First-principles data

Q: What does RPBE give for diffusion of the pair of substitutional S and a vacancy on Si sites along the (131) twin boundary in C54 TiSi2 (a < b < c) (remark: not checked against measurements)?
A: The migration barrier E_m, [10-1] direction is 1.92 eV, the in-plane diffusion barrier ⊥ [10-1] is 2.07 eV, the excess migration barrier over bulk for the easiest direction is 1.04 eV and the migration barrier in the easiest direction minus the bulk's, plus the segregation energy is -0.29 eV.

Task: estimate the RPBE result for diffusion of the interstitial O along the (101)[010] symmetric tilt grain boundary in θ-CuAl2 (remark: not checked against measurements; a lower structure of the clean boundary exists).
Answer: migration barrier E_m, [010] direction 1.91 eV, migration barrier E_m, [-101] direction 1.91 eV, excess migration barrier over bulk for the easiest direction 0.84 eV and migration barrier in the easiest direction minus the bulk's, plus the segregation energy 0.34 eV

Task: estimate the RPBE result for diffusion of the interstitial O in bulk NiSi2 (remark: the same calculation in r2SCAN missed its lab check).
Answer: activation barrier for migration 0.84 eV

Q: What does RPBE on r2SCAN geometries give for Sb hopping between interstitial positions in nickel monosilicide (Pnma) (lattice parameters b < a < c) (remark: not checked against measurements)?
A: The activation energy for migration in the [010] direction is 1.69 eV, the barrier to long-range 3D migration is 2.13 eV and the transition-state solution energy of Sb, highest saddle, vs. elemental bulk Sb is 6.14 eV.

Q: What does optB86b-vdW on r2SCAN geometries give for La migration by the vacancy mechanism in NbB2 (P6/mmm) (on Nb's site, paired with a vacancy of Nb) (remark: not checked against measurements; activation energies built on it missed their lab check)?
A: The E_m in the (001) plane is 5.67 eV, the upper limit on the migration energy for diffusion in all three dimensions is 9.23 eV and the highest saddle-point energy for solute jumps, relative to the most stable solute–vacancy pair is 3.59 eV.

Task: estimate the RPBE on r2SCAN geometries result for Pd migration by the vacancy mechanism in WSi2 (I4/mmm) (on W's site, paired with a vacancy of W) (remark: not checked against measurements; an upper bound; activation energies built on it missed their lab check).
Answer: E_m in the (001) plane 6.36 eV, upper limit on the migration energy for diffusion in all three dimensions 7.28 eV and highest saddle-point energy for solute jumps, relative to the most stable solute–vacancy pair 2.86 eV

Q: What does PBEsol on r2SCAN geometries give for Pd hopping between interstitial positions in cobalt disilicide (Fm-3m) (remark: not checked against measurements; a structure wasn't relaxed in its final electronic state)?
A: The barrier to long-range 3D migration is 2.86 eV, the transition-state solution energy of Pd, highest saddle, vs. elemental bulk Pd is 2.63 eV, the true interstitial energy above the ground-state configuration on a host lattice site is 0.47 eV and the interstitial migration energy E_m along a path that never takes a substitutional site is 3.99 eV.

Task: estimate the optB86b-vdW on r2SCAN geometries result for Sn hopping between interstitial positions in tantalum diboride (P6/mmm) (remark: not checked against measurements).
Answer: E_m in the (001) plane 2.10 eV, transition-state solution energy of Sn, highest saddle, vs. elemental bulk Sn 15.22 eV, true interstitial energy above the ground-state configuration on a host lattice site 1.30 eV and interstitial migration energy E_m along a path that never takes a substitutional site 3.62 eV